{"compound": "monoclinic BaMoO3(SeO3)", "space_group": "#14", "system": "potassium replacing barium", "method": "r²SCAN with HSE06 band edges", "(0/-1) acceptor level above the valence band [eV]": 1.08, "(0/-1) acceptor level below the conduction band [eV]": 3.34}
{"compound": "B-Ta2O5", "system": "vanadium replacing tantalum", "method": "r²SCAN with HSE06 band edges", "remark": "further charges may be stable", "ZPL (h⁺ capture at q = -1) [eV]": 2.70, "Franck–Condon relaxation energy on hole trapping by the -1 charge state [eV]": 0.76, "mean energy of the phonons coupled to hole capture by a centre of charge -1 [meV]": 84, "lower bound on the electron–phonon coupling strength (Huang–Rhys S) for hole capture at defect charge -1": 9.1, "classical hole capture barrier (q = -1) [eV]": 1.23, "photoluminescence peak energy for radiative recombination of a valence-band hole with the defect in charge state -1 [eV]": 1.94}
{"compound": "Tl2HfSe3", "space_group": "P21/m", "system": "(10-1) surface, ending in Tl over Se", "method": "r²SCAN+rVV10", "surface relaxation Δz of the outer Tl atoms (relative to the slab center, outward positive) [Å]": -0.24}
{"compound": "tetragonal barium gold sulfide (BaAu2S2)", "space_group": "#141", "system": "(101) face, top layer a half layer of Au, then BaS, from the bulk band edges", "method": "r²SCAN+rVV10", "E_vac − E_CBM [eV]": 2.7}
{"compound": "Hg2P2Se6", "space_group": "C2/c", "system": "I on Se's site, site 8f at 0.21 0.11 0.16", "method": "HSE06", "(+1/-1) transition level above the valence band [eV]": 1.44, "(+1/-1) transition level below the conduction band [eV]": 0.45}
{"compound": "polar orthorhombic HfO2", "space_group": "#29", "system": "lanthanum replacing hafnium adjacent to magnesium replacing hafnium", "method": "r2SCAN", "remark": "the host may rearrange around La_Hf–Mg_Hf(+1); the host may rearrange around Mg_Hf(+1)", "binding energy (isolated defects minus complex) for (La_Hf–Mg_Hf)⁺¹ formed from La_Hf⁰ + Mg_Hf⁺¹ [eV]": 1.08}
{"compound": "tetragonal silver magnesium tin sulfide (Ag2MgSnS4)", "space_group": "#82", "system": "manganese replacing tin", "method": "r²SCAN with HSE06 band edges", "remark": "further charges may be stable", "ZPL (h⁺ capture at q = -1) [eV]": 1.09, "Franck–Condon relaxation energy on hole trapping by the -1 charge state [eV]": 0.16, "photoluminescence peak energy for radiative recombination of a valence-band hole with the defect in charge state -1 [eV]": 0.93, "PL FWHM (300 K, hole capture, initial charge -1) [eV]": 0.21}
{"compound": "BiInO3", "space_group": "Pna21", "system": "(100) surface, ending in O over O and Bi", "method": "r2SCAN", "surface relaxation Δz of the outer O atoms (relative to the slab center, outward positive) [Å]": -0.19}
{"compound": "Cd2BeO3", "space_group": "Cmc21", "system": "Cd vacancy, in the growth that favours it most", "method": "r²SCAN with HSE06 band edges", "energy of defect formation with the Fermi level at the gap centre [eV]": 2.96}
{"compound": "monoclinic CuNb4Te2Se6", "space_group": "#12", "method": "r²SCAN+rVV10", "monolayer thickness excluding van der Waals radii [Å]": 10.13, "single-layer strain on separation from the parent crystal [%]": 0.0, "centre-to-centre layer separation in the crystal [Å]": 13.23, "minimum interatomic separation between neighbouring layers [Å]": 3.82}
{"compound": "bixbyite In2O3", "system": "carbon replacing oxygen adjacent to germanium replacing indium", "method": "r2SCAN", "metastable (+4/+3) transition level above the valence band [eV]": 0.50}
{"compound": "tetragonal Co5Ni4 intermetallic", "space_group": "#139", "system": "(100) face, top layer Co2Ni, then CoNi2", "method": "r2SCAN", "specific surface energy [J/m²]": 2.5}
{"compound": "rutile SnO2", "space_group": "P42/mnm", "system": "N on O's site", "method": "r²SCAN with HSE06 band edges", "remark": "further charges may be stable", "PL FWHM (300 K, hole capture, initial charge -1) [eV]": 0.59}
{"compound": "tetragonal LiGeBO4", "space_group": "#82", "system": "nitrogen replacing oxygen", "method": "HSE06", "(0/-1) acceptor level above the valence band [eV]": 3.52, "(0/-1) acceptor level below the conduction band [eV]": 3.26}
{"compound": "Mg5Ga2", "space_group": "Ibam", "system": "(110) surface, ending in Mg over Ga", "method": "r2SCAN", "half the trace of the surface stress tensor (tensile positive) [N/m]": 1.3}
{"compound": "Al0.867V0.133Sb", "space_group": "#216", "system": "substitutionally disordered alloy", "method": "HSE06", "calculated band-gap energy [eV]": 1.1}
{"compound": "orthorhombic YB3O6", "space_group": "#72", "system": "native yttrium interstitial, under the most favorable growth conditions for the defect", "method": "r²SCAN with HSE06 band edges", "energy of defect formation with the Fermi level at the gap centre [eV]": 6.23}
{"compound": "cubic ordered Mg0.25Cd0.75O", "space_group": "#215", "system": "lithium replacing magnesium", "method": "HSE06", "(+1/-1) transition level above the valence band [eV]": 0.66, "(+1/-1) transition level below the conduction band [eV]": 1.16}
{"compound": "triclinic C13H12Br2N4OPb", "space_group": "#2", "method": "r²SCAN+rVV10", "shortest N–H bond length [Å]": 1.02, "shortest C–H bond length [Å]": 1.08, "shortest C–O bond length [Å]": 1.24, "shortest C–N bond length [Å]": 1.29, "nearest-neighbour spacing d(C–C) [Å]": 1.38, "shortest H–Br bond length [Å]": 2.45}
{"compound": "orthorhombic yttrium molybdenum oxide (Y2Mo3O12)", "space_group": "#32", "system": "molybdenum on the yttrium site, Wyck. 4c, x/a = 0.19, y/b = 0.5, z/c = 0.47", "method": "r²SCAN with HSE06 band edges", "zero-phonon line energy E_ZPL for capture of an electron by the defect with charge +2 [eV]": 3.03, "relaxation energy for electron capture in charge state +2 [eV]": 0.68, "mean phonon energy of the q → q − 1 electron-capture transition with q = +2 [meV]": 93, "lower-bound estimate of the Huang–Rhys parameter S for electron trapping in charge state +2": 7.2, "classical energy barrier to non-radiative electron capture by the defect in charge state +2 [eV]": 2.05, "emission peak energy for radiative electron capture in charge state +2 [eV]": 2.35}
{"compound": "GdTa0.5Nb0.5O4", "space_group": "C2/c", "system": "random alloy", "method": "r2SCAN", "volume per atom [Å³/atom]": 13}
{"compound": "(001) triclinic C18H32MnN2O8P2 surface", "space_group": "#2", "system": "top layer H (out of HPO), then N (out of H2N), C, H (out of C3H3), C, CH, C, C and 2 H and, on the other side, top layer H, then CH4, C3H2 (out of C3H3), 2 H (out of H2N), PO (out of HPO) and O", "method": "r²SCAN+rVV10", "average surface energy [J/m²]": 0.20, "mean tensile surface stress τ (in-plane average) [N/m]": 0.1}
{"compound": "KMgP3O9", "space_group": "P-6c2", "system": "interstitial O", "method": "r²SCAN with HSE06 band edges", "remark": "further charges may be stable", "unpaired electron number in the q = 0 state": 0.00, "unpaired electron number in the q = -1 state": 1, "unpaired electron number in the q = -2 state": 0.00}
{"compound": "(101) monoclinic La2N2Se surface", "space_group": "#15", "system": "top layer La, then N2Se, from the bulk band edges", "method": "HSE06", "valence band maximum below the vacuum level [eV]": 2.7}